| crystal | symmetry | case | method | work function [eV] |
|---|---|---|---|---|
| SrMgAu (001) surface | Pnma, no. 62 | top layer Sr, then Au | r2SCAN | 2.49 |